MACE-MPA-0 (machine-learned potential) run on La2Co2AlSi in P4mm finished: formation energy per atom = -0.5 eV atom⁻¹